Calculated properties

[rev-vdW-DF2] rhombohedral BiAlO3 in #161: theoretical band gap Eg = 2.8 eV
[an optimally tuned hybrid (PBE-based, with a spin-orbit correction)] K2PtTe2 in #71: theoretical Eg^dir − Eg (optimally tuned hybrid) = 0.78 eV
[r²SCAN] Na3MnO4 in #31 (remark: the magnetic order is undecided): magnetization M = 0.2 Bohr magnetons per atom
[r²SCAN+U] K3U4O13 in I4mm: average volume per atom = 15 Å3/atom